HSE06@PBE run on B-Ta2O5 (C2/c) finished: computed largest eigenvalue gap in the neighborhood of the Fermi level = 4.973 eV, computed E_LUMO − E_HOMO = 4.973 eV; vs experiment: Ta2O5 (phase not stated): band gap 3.9 eV
HSE06@PBE run on GeBi2Sb2Te7 (P3m1, No. 156), neutral antimony-on-bismuth antisite (site 1 of 2), 36-atom simulation cell finished: computed largest eigenvalue gap in the neighborhood of the Fermi level = 0.434 eV, computed E_LUMO − E_HOMO = 0.434 eV
HSE06@PBE run on GeSiO4 (Cmmm, No. 65), +1.6% biaxial strain in the (001) plane, {001} in the parent tetragonal cell finished: computed largest eigenvalue gap in the neighborhood of the Fermi level = 4.457 eV, computed E_LUMO − E_HOMO = 4.457 eV
LDA run on Mn2SSe (R-3m, No. 166) finished: computed largest eigenvalue gap in the neighborhood of the Fermi level = 0.385 eV, computed E_LUMO − E_HOMO = 0.385 eV
HSE06 run on Mo2S2SeTe (P3m1, No. 156) finished: computed largest eigenvalue gap in the neighborhood of the Fermi level = 0.863 eV, computed E_LUMO − E_HOMO = 0.863 eV
r²SCAN run on WMoSSe3 (Cm, No. 8), antimony substituting for sulfur (next to 1 Mo and 2 W), 1 out of 4 finished: computed largest eigenvalue gap in the neighborhood of the Fermi level = 0.706 eV, computed E_LUMO − E_HOMO = 0.000 eV
r2SCAN+D3(BJ) run on In2Ga2SSe3 (P3m1) finished: computed largest eigenvalue gap in the neighborhood of the Fermi level = 0.821 eV, computed E_LUMO − E_HOMO = 0.821 eV
HSE06@PBE run on Li6O2ClBr (P4/mmm, No. 123), neutral bromine-on-chlorine antisite, 40-atom simulation cell finished: computed largest eigenvalue gap in the neighborhood of the Fermi level = 6.089 eV, computed E_LUMO − E_HOMO = 6.089 eV
WC run on AgCu5I6 (Pm, No. 6) finished: computed largest eigenvalue gap in the neighborhood of the Fermi level = 0.860 eV, computed E_LUMO − E_HOMO = 0.860 eV
HSE06 run on LiCuO (C2/m, No. 12), neutral copper-on-lithium antisite (5-fold site), 24-atom simulation cell finished: computed largest eigenvalue gap in the neighborhood of the Fermi level = 2.647 eV, computed E_LUMO − E_HOMO = 2.647 eV
PBEsol run on Mg4ZnO5 (R-3m, No. 166), neutral vacancy on the magnesium sublattice (site 1 of 2), 40-atom simulation cell finished: computed largest eigenvalue gap in the neighborhood of the Fermi level = 3.278 eV, computed E_LUMO − E_HOMO = 0.000 eV
PBEsol run on Ge7Si5 (P1, No. 1) finished: computed largest eigenvalue gap in the neighborhood of the Fermi level = 0.463 eV, computed E_LUMO − E_HOMO = 0.463 eV